Calculated properties

| crystal | symmetry | case | functional | result |
|---|---|---|---|---|
| NiPt3O8 | R-3m, #166 | two-dimensional (2D) nanosheet, 2 layers | vdW-DF2 | VBM depth below vacuum 7.6 eV |
| Ag3Mg(0001) slab | P63/mmc, #194 | 7.1 Å film | AM05 | mean density of states in a window of roughly ±0.2 eV centred on EF 0.448 states/eV per atom |
| HCuOF | P21/c | - | DFT (PBEsol) | maximum spin magnetic moment on a single atom 0.594 μ_B |
| FrCsTeCl6 | F-43m | - | EV93 | hole effective mass mh* harmonically averaged over directions 3.044 m_0 |
| SnIrCa(100) slab | P4/nmm, #129 | 8.8 Å film | r2SCAN meta-GGA | electron work function 3.4 eV |
| ZrHfO | P21/c, #14 | vanadium-for-Zr substitution, 1 in 8 | r2SCAN+SOC | mean density of states in a window of roughly ±0.4 eV centred on EF 0.377 states/eV per atom |
| TaNbW4 | P-3m1 | (11-20) surface, 4.5 Å film | MACE-MPA-0 (machine-learned potential) | surface formation energy 2.8 J/m^2 |
| ordered AuIn0.5Al1.5 | P-4m2, #115 | Mg-for-In substitution (Mg(In)), 1 in 4 | AM05 | mean density of states in a window of roughly ±0.4 eV centred on EF 0.300 states/eV per atom |